Relaxed structures from a DFT study of interstitial V at the 90° Shockley partial in Si (Fd-3m)

They can include metastable forms and reference structures, such as a clean host or a free molecule. Learned potentials proposed many of the starting structures, and made any amorphous part.

The defect in the dipole's cell (Si576V, charge +2, net moment 3 μB), relaxed in r2SCAN:
577
Lattice="18.8433 -18.9121 -0.0004 21.0148 18.9121 -0.0003 0 0 15.3992" pbc="T T T"
Si 16.462 -12.99 0.041
Si 23.085 -12.999 0.047
Si 18.675 -12.21 0.038
Si 25.258 -12.166 0.041
Si 18.63 -9.853 0
Si 11.949 -9.816 0.027
Si 7.474 -6.651 0.048
Si 9.705 -5.785 0.046
Si 31.727 -2.8 0.043
Si 30.87 3.491 0.022
Si 30.78 5.873 0.032
Si 33.002 6.71 0.037
Si 26.261 9.063 0.002
Si 21.786 9.845 -0.001
Si 28.499 9.862 0.03
Si 15.16 12.178 0.02
Si 21.753 12.206 0.032
Si 17.337 13.002 0.028
Si 23.968 12.992 0.043
Si 21.012 -16.157 0.095
Si 16.571 -15.348 0.076
Si 9.692 -3.37 0.068
Si 5.065 -2.752 0.103
Si 25.799 -0.571 0.137
Si 35.376 2.765 0.082
Si 8.65 2.894 0.13
Si 4.345 3.561 0.1
Si 17.241 15.354 0.07
Si 23.87 15.353 0.083
Si 19.419 16.158 0.081
Si 31.475 -0.434 0.163
Si 37.953 -0.396 0.167
Si 2.483 0.398 0.181
Si 35.696 0.407 0.205
Si 4.74 -0.397 0.255
Si 9.092 0.616 0.534
Si 27.951 -0.635 1.297
Si 11.361 0.629 1.43
Si 15.737 -0.396 1.702
Si 13.141 -3.472 1.829
Si 28.486 -2.894 1.761
Si 15.44 -2.741 1.831
Si 22.304 -0.409 1.828
Si 17.999 0.395 1.776
Si 24.518 0.394 1.839
Si 18.286 2.743 1.826
Si 11.779 2.91 1.788
Si 27.3 3.441 1.815
Si 20.524 3.547 1.847
Si 13.992 3.599 1.809
Si 14.053 5.939 1.845
Si 21.928 -9.872 1.927
Si 15.294 -9.836 1.929
Si 28.518 -9.802 1.871
Si 17.524 -9.06 1.922
Si 24.121 -9.081 1.92
Si 30.725 -6.779 1.852
Si 17.544 -6.699 1.885
Si 24.115 -6.75 1.891
Si 26.319 -6.021 1.876
Si 13.081 -5.852 1.882
Si 19.773 -5.917 1.883
Si 32.89 -5.94 1.927
Si 26.334 -3.71 1.858
Si 19.863 -3.559 1.853
Si 22.091 -2.763 1.857
Si 24.977 2.718 1.856
Si 27.358 5.838 1.871
Si 20.632 5.905 1.876
Si 29.611 6.633 1.949
Si 16.258 6.706 1.869
Si 22.866 6.691 1.89
Si 9.687 6.794 1.865
Si 16.278 9.051 1.9
Si 22.901 9.056 1.918
Si 11.898 9.814 1.863
Si 25.13 9.843 1.932
Si 18.475 9.852 1.914
Si 18.438 12.207 1.947
Si 17.7 -16.149 2.01
Si 19.896 -15.359 2.012
Si 13.105 -13.002 1.973
Si 19.783 -13.007 1.97
Si 15.331 -12.205 1.962
Si 21.98 -12.22 1.967
Si 10.818 -9.02 1.955
Si 10.824 -6.616 1.96
Si 6.317 -5.888 1.979
Si 32.818 -3.592 1.966
Si 6.244 -3.516 2.016
Si 34.969 -2.754 1.993
Si 8.464 -2.65 2.029
Si 31.978 2.7 2.007
Si 5.442 2.763 2.036
Si 34.204 3.541 1.998
Si 7.571 3.655 2.043
Si 7.51 5.986 1.973
Si 29.613 9.039 1.955
Si 25.107 12.215 1.963
Si 20.637 12.997 1.961
Si 20.532 15.353 2
Si 22.73 16.144 2.014
Si 1.414 -0.407 2.098
Si 34.549 -0.415 2.112
Si 39.021 0.405 2.085
Si 32.225 0.341 2.239
Si 5.808 0.416 2.205
Si 8.088 -0.313 2.393
Si 12.375 -0.304 3.426
Si 27.757 0.342 3.464
Si 14.668 0.407 3.605
Si 29.612 -6.023 3.745
Si 29.593 -3.704 3.698
Si 12.021 -2.645 3.747
Si 19.039 -0.406 3.725
Si 15 2.751 3.726
Si 10.779 3.757 3.74
Si 25.22 -9.841 3.849
Si 14.166 -9.051 3.849
Si 20.843 -9.067 3.847
Si 27.42 -9.072 3.806
Si 27.412 -6.757 3.798
Si 14.188 -6.67 3.812
Si 20.858 -6.711 3.814
Si 16.44 -5.907 3.805
Si 23.067 -5.917 3.81
Si 23.149 -3.564 3.786
Si 16.531 -3.544 3.766
Si 18.787 -2.759 3.775
Si 25.357 -2.778 3.763
Si 25.545 -0.416 3.757
Si 21.276 0.407 3.759
Si 28.365 2.644 3.759
Si 21.604 2.752 3.772
Si 17.223 3.539 3.756
Si 23.871 3.541 3.78
Si 17.325 5.896 3.789
Si 23.976 5.902 3.81
Si 10.782 6.062 3.778
Si 12.999 6.745 3.775
Si 19.54 6.696 3.805
Si 26.234 6.659 3.806
Si 26.262 9.045 3.845
Si 12.997 9.067 3.788
Si 19.571 9.054 3.834
Si 21.787 9.843 3.848
Si 15.19 9.852 3.82
Si 15.151 12.193 3.848
Si 21.011 -16.16 3.944
Si 16.562 -15.352 3.926
Si 16.459 -12.993 3.892
Si 23.083 -13.003 3.898
Si 18.673 -12.211 3.889
Si 25.256 -12.172 3.893
Si 18.63 -9.853 3.852
Si 11.927 -9.849 3.879
Si 7.474 -6.656 3.898
Si 9.704 -5.786 3.896
Si 9.693 -3.371 3.918
Si 31.735 -2.865 3.915
Si 35.364 2.76 3.931
Si 30.715 3.376 3.895
Si 30.714 5.794 3.888
Si 32.949 6.663 3.891
Si 28.496 9.857 3.879
Si 21.754 12.203 3.88
Si 17.332 13.003 3.872
Si 23.969 12.99 3.893
Si 17.23 15.356 3.912
Si 23.871 15.351 3.932
Si 19.41 16.156 3.925
Si 5.066 -2.753 3.952
Si 37.917 -0.401 3.991
Si 2.484 0.395 4.029
Si 35.642 0.396 4.022
Si 8.654 2.894 3.98
Si 4.344 3.558 3.95
Si 4.741 -0.398 4.104
Si 31.249 -0.59 4.256
Si 9.097 0.616 4.384
Si 28.988 -0.63 5.177
Si 11.366 0.629 5.282
Si 28.609 -2.9 5.624
Si 15.731 -0.395 5.565
Si 17.987 0.396 5.646
Si 11.782 2.91 5.64
Si 28.52 -9.808 5.726
Si 30.717 -6.765 5.684
Si 17.544 -6.699 5.736
Si 24.148 -6.712 5.734
Si 13.079 -5.854 5.733
Si 19.774 -5.913 5.735
Si 26.351 -5.942 5.711
Si 19.869 -3.555 5.705
Si 26.402 -3.606 5.679
Si 13.139 -3.474 5.682
Si 22.098 -2.753 5.707
Si 15.437 -2.742 5.685
Si 22.333 -0.401 5.684
Si 24.56 0.41 5.693
Si 18.284 2.744 5.682
Si 24.955 2.745 5.709
Si 20.522 3.548 5.701
Si 27.255 3.489 5.693
Si 13.996 3.599 5.661
Si 14.055 5.938 5.695
Si 20.633 5.905 5.729
Si 27.337 5.864 5.738
Si 16.26 6.708 5.715
Si 22.867 6.692 5.74
Si 9.689 6.79 5.718
Si 16.277 9.055 5.742
Si 11.893 9.824 5.705
Si 13.095 -13.014 5.818
Si 19.788 -13.001 5.818
Si 15.322 -12.21 5.809
Si 21.985 -12.209 5.816
Si 21.941 -9.856 5.775
Si 15.291 -9.841 5.778
Si 17.521 -9.061 5.771
Si 24.136 -9.054 5.768
Si 10.813 -9.024 5.804
Si 10.823 -6.62 5.809
Si 32.901 -5.974 5.784
Si 6.317 -5.89 5.827
Si 32.836 -3.644 5.823
Si 34.972 -2.762 5.843
Si 31.961 2.666 5.841
Si 34.185 3.528 5.841
Si 7.511 5.984 5.823
Si 29.596 6.631 5.802
Si 29.61 9.035 5.804
Si 22.901 9.055 5.77
Si 25.134 9.832 5.778
Si 18.476 9.85 5.762
Si 18.436 12.205 5.792
Si 25.109 12.206 5.811
Si 20.636 12.994 5.808
Si 20.531 15.351 5.844
Si 17.699 -16.148 5.855
Si 19.896 -15.356 5.859
Si 6.244 -3.518 5.864
Si 8.464 -2.652 5.878
Si 1.402 -0.409 5.936
Si 39.001 0.401 5.912
Si 5.444 2.762 5.884
Si 7.572 3.654 5.892
Si 22.728 16.143 5.86
Si 34.599 -0.416 5.981
Si 32.312 0.32 6.111
Si 5.813 0.416 6.051
Si 8.091 -0.314 6.24
Si 28.023 0.32 7.218
Si 12.374 -0.304 7.282
Si 25.744 -0.411 7.517
Si 14.668 0.409 7.466
Si 27.416 -6.734 7.636
Si 29.631 -6.049 7.612
Si 29.641 -3.742 7.566
Si 16.537 -3.542 7.617
Si 23.185 -3.545 7.623
Si 18.796 -2.756 7.626
Si 25.405 -2.752 7.599
Si 12.019 -2.645 7.597
Si 19.062 -0.404 7.584
Si 21.31 0.406 7.617
Si 28.409 2.649 7.588
Si 15.001 2.753 7.582
Si 21.604 2.755 7.629
Si 17.225 3.542 7.612
Si 23.863 3.55 7.634
Si 10.777 3.755 7.59
Si 17.325 5.9 7.641
Si 10.782 6.059 7.63
Si 12.997 6.748 7.621
Si 12.995 9.071 7.632
Si 16.462 -12.99 7.737
Si 23.087 -12.999 7.745
Si 18.676 -12.206 7.736
Si 25.259 -12.166 7.741
Si 11.93 -9.845 7.726
Si 18.636 -9.846 7.699
Si 25.224 -9.833 7.695
Si 20.85 -9.057 7.695
Si 27.418 -9.055 7.65
Si 14.169 -9.047 7.698
Si 7.473 -6.655 7.748
Si 14.191 -6.667 7.662
Si 20.874 -6.699 7.66
Si 16.443 -5.904 7.656
Si 23.088 -5.9 7.654
Si 9.702 -5.787 7.745
Si 30.737 3.387 7.736
Si 30.726 5.801 7.731
Si 23.972 5.909 7.668
Si 19.543 6.693 7.659
Si 26.227 6.668 7.671
Si 32.956 6.669 7.737
Si 19.571 9.052 7.685
Si 26.259 9.05 7.706
Si 15.195 9.836 7.672
Si 21.789 9.837 7.701
Si 28.494 9.858 7.728
Si 15.163 12.169 7.702
Si 21.754 12.199 7.73
Si 17.338 12.998 7.721
Si 23.969 12.986 7.74
Si 21.015 -16.158 7.789
Si 16.564 -15.349 7.771
Si 9.691 -3.371 7.768
Si 31.778 -2.898 7.775
Si 5.065 -2.754 7.799
Si 37.947 -0.399 7.847
Si 35.367 2.759 7.772
Si 8.651 2.894 7.83
Si 4.347 3.562 7.797
Si 17.24 15.35 7.758
Si 23.87 15.348 7.778
Si 19.418 16.155 7.773
Si 4.743 -0.398 7.945
Si 2.489 0.397 7.862
Si 35.688 0.401 7.878
Si 31.358 -0.613 8.12
Si 9.089 0.616 8.235
Si 29.1 -0.638 9.03
Si 11.355 0.629 9.132
Si 15.745 -0.395 9.42
Si 30.733 -6.784 9.547
Si 26.429 -3.588 9.523
Si 13.14 -3.472 9.531
Si 19.892 -3.546 9.549
Si 28.644 -2.9 9.478
Si 15.439 -2.74 9.534
Si 22.131 -2.746 9.546
Si 22.441 -0.401 9.515
Si 18.013 0.395 9.504
Si 24.714 0.406 9.491
Si 18.291 2.744 9.539
Si 24.987 2.746 9.545
Si 11.778 2.909 9.49
Si 27.283 3.465 9.533
Si 13.99 3.605 9.509
Si 14.05 5.945 9.545
Si 15.298 -9.834 9.625
Si 21.948 -9.849 9.623
Si 28.518 -9.801 9.571
Si 17.529 -9.054 9.619
Si 24.143 -9.045 9.616
Si 17.555 -6.692 9.583
Si 24.16 -6.701 9.58
Si 32.918 -5.994 9.637
Si 13.081 -5.852 9.581
Si 19.788 -5.905 9.581
Si 26.364 -5.929 9.56
Si 20.533 3.543 9.562
Si 20.634 5.903 9.586
Si 27.358 5.852 9.588
Si 29.609 6.636 9.646
Si 16.257 6.709 9.568
Si 22.871 6.682 9.603
Si 9.687 6.795 9.565
Si 16.277 9.053 9.599
Si 22.901 9.05 9.629
Si 11.899 9.811 9.561
Si 18.476 9.85 9.611
Si 25.131 9.838 9.633
Si 18.44 12.202 9.642
Si 17.713 -16.142 9.697
Si 19.907 -15.35 9.705
Si 13.106 -13.006 9.663
Si 19.795 -12.995 9.665
Si 15.332 -12.203 9.657
Si 21.991 -12.203 9.663
Si 10.817 -9.02 9.652
Si 10.824 -6.617 9.658
Si 6.315 -5.888 9.677
Si 32.873 -3.667 9.679
Si 6.24 -3.516 9.714
Si 34.998 -2.767 9.696
Si 8.461 -2.65 9.727
Si 39.051 0.411 9.75
Si 31.983 2.672 9.681
Si 5.441 2.763 9.733
Si 34.204 3.537 9.688
Si 7.57 3.655 9.741
Si 7.51 5.986 9.672
Si 29.613 9.04 9.651
Si 25.105 12.211 9.665
Si 20.639 12.994 9.657
Si 20.535 15.349 9.692
Si 22.733 16.143 9.707
Si 1.432 -0.406 9.778
Si 34.657 -0.416 9.833
Si 5.802 0.416 9.901
Si 32.384 0.333 9.959
Si 8.082 -0.314 10.091
Si 12.367 -0.303 11.126
Si 28.156 0.278 11.082
Si 14.657 0.411 11.305
Si 29.659 -3.743 11.422
Si 12.018 -2.645 11.445
Si 19.114 -0.408 11.433
Si 25.83 -0.426 11.392
Si 28.462 2.664 11.447
Si 14.995 2.754 11.427
Si 10.775 3.757 11.439
Si 18.643 -9.84 11.548
Si 25.225 -9.831 11.544
Si 20.858 -9.052 11.543
Si 27.421 -9.053 11.499
Si 14.176 -9.041 11.546
Si 14.195 -6.662 11.509
Si 20.881 -6.694 11.508
Si 27.422 -6.731 11.486
Si 29.64 -6.051 11.466
Si 16.449 -5.901 11.502
Si 23.098 -5.898 11.503
Si 16.542 -3.538 11.461
Si 23.196 -3.54 11.471
Si 18.805 -2.755 11.467
Si 25.428 -2.764 11.463
Si 21.401 0.395 11.458
Si 21.632 2.747 11.488
Si 17.218 3.545 11.458
Si 23.908 3.511 11.491
Si 17.321 5.901 11.491
Si 23.987 5.886 11.53
Si 10.78 6.062 11.477
Si 12.996 6.749 11.476
Si 19.537 6.699 11.507
Si 26.236 6.663 11.512
Si 12.996 9.072 11.493
Si 19.569 9.057 11.536
Si 15.195 9.84 11.53
Si 21.012 -16.157 11.641
Si 16.588 -15.338 11.616
Si 16.475 -12.98 11.584
Si 23.086 -12.998 11.595
Si 18.687 -12.198 11.584
Si 25.258 -12.165 11.59
Si 11.937 -9.836 11.574
Si 7.472 -6.651 11.596
Si 9.703 -5.784 11.594
Si 9.69 -3.37 11.617
Si 31.807 -2.912 11.614
Si 35.399 2.772 11.612
Si 30.79 3.406 11.591
Si 4.345 3.562 11.648
Si 30.741 5.818 11.576
Si 32.973 6.68 11.585
Si 26.263 9.052 11.556
Si 21.785 9.845 11.55
Si 28.498 9.864 11.575
Si 15.165 12.174 11.568
Si 21.752 12.206 11.582
Si 17.344 12.992 11.573
Si 23.967 12.993 11.592
Si 17.251 15.341 11.613
Si 23.868 15.353 11.631
Si 19.427 16.154 11.623
Si 5.064 -2.752 11.652
Si 38.009 -0.394 11.677
Si 2.481 0.397 11.725
Si 35.785 0.422 11.691
Si 8.649 2.894 11.679
Si 4.737 -0.397 11.803
Si 31.462 -0.615 11.941
Si 9.087 0.616 12.084
Si 29.252 -0.689 12.917
Si 11.355 0.629 12.98
Si 15.737 -0.394 13.249
Si 28.643 -2.914 13.334
Si 17.999 0.397 13.321
Si 11.776 2.91 13.338
Si 28.519 -9.801 13.42
Si 30.726 -6.766 13.414
Si 17.553 -6.69 13.431
Si 24.157 -6.704 13.433
Si 19.786 -5.911 13.429
Si 26.366 -5.935 13.413
Si 13.084 -5.849 13.43
Si 19.877 -3.552 13.395
Si 26.42 -3.594 13.395
Si 13.142 -3.469 13.378
Si 22.121 -2.778 13.399
Si 15.441 -2.739 13.378
Si 22.453 -0.436 13.409
V 27.233 1.01 13.436
Si 18.286 2.745 13.377
Si 25.022 2.725 13.44
Si 20.526 3.549 13.398
Si 27.365 3.538 13.414
Si 13.989 3.6 13.359
Si 14.051 5.94 13.395
Si 20.631 5.907 13.427
Si 16.256 6.708 13.42
Si 22.866 6.692 13.442
Si 9.688 6.795 13.414
Si 11.897 9.824 13.418
Si 13.127 -12.983 13.512
Si 19.791 -12.998 13.518
Si 15.348 -12.191 13.505
Si 21.989 -12.205 13.514
Si 21.945 -9.852 13.474
Si 15.304 -9.824 13.475
Si 17.533 -9.051 13.468
Si 10.826 -9.011 13.502
Si 24.143 -9.048 13.465
Si 10.826 -6.61 13.507
Si 32.912 -5.973 13.499
Si 6.316 -5.888 13.528
Si 34.999 -2.771 13.541
Si 24.781 0.33 13.455
Si 32.051 2.708 13.514
Si 34.253 3.565 13.53
Si 27.372 5.919 13.455
Si 7.51 5.987 13.521
Si 29.64 6.659 13.498
Si 16.277 9.053 13.453
Si 22.9 9.057 13.471
Si 29.618 9.058 13.5
Si 25.13 9.842 13.48
Si 18.475 9.852 13.465
Si 18.439 12.206 13.499
Si 25.106 12.215 13.512
Si 20.637 12.999 13.511
Si 20.534 15.355 13.549
Si 17.705 -16.144 13.556
Si 19.902 -15.353 13.56
Si 32.852 -3.639 13.555
Si 6.242 -3.515 13.565
Si 8.462 -2.65 13.578
Si 1.414 -0.404 13.647
Si 34.784 -0.408 13.624
Si 39.022 0.407 13.63
Si 5.441 2.763 13.584
Si 7.57 3.656 13.592
Si 22.731 16.147 13.563
Si 32.587 0.39 13.698
Si 5.804 0.417 13.754
Si 8.084 -0.313 13.942
Si 12.372 -0.303 14.974
Si 29.284 0.366 15.099
Si 19.063 -0.407 15.249
Si 14.665 0.408 15.15
Si 27.422 -9.056 15.347
Si 27.418 -6.735 15.341
Si 29.629 -6.02 15.332
Si 29.613 -3.701 15.304
Si 23.128 -3.598 15.336
Si 16.539 -3.538 15.31
Si 25.338 -2.862 15.329
Si 18.798 -2.757 15.317
Si 12.02 -2.645 15.295
Si 21.316 0.407 15.285
Si 28.607 2.696 15.319
Si 14.998 2.752 15.275
Si 21.613 2.754 15.317
Si 17.22 3.541 15.304
Si 23.884 3.535 15.35
Si 10.775 3.757 15.289
Si 17.323 5.898 15.339
Si 10.78 6.062 15.327
Si 12.997 6.745 15.324
Si 12.997 9.066 15.34
Si 25.224 -9.832 15.395
Si 20.842 -9.073 15.395
Si 14.185 -9.031 15.397
Si 14.198 -6.655 15.36
Si 20.854 -6.72 15.361
Si 16.45 -5.899 15.352
Si 23.065 -5.942 15.358
Si 23.977 5.903 15.359
Si 19.538 6.697 15.355
Si 26.226 6.68 15.382
Si 19.57 9.056 15.385
Si 15.193 9.842 15.381
